Calculated properties

formula; symmetry; case; theory; work function [eV]
Ti4AuZn; P4/mmm; (110) surface, 6.4 Å film; DFT-r2SCAN; 4.23
orthorhombic Nb5Fe; Cmmm; (100)-oriented surface, t_film = 6.8 Å; MS-B86bl; 4.44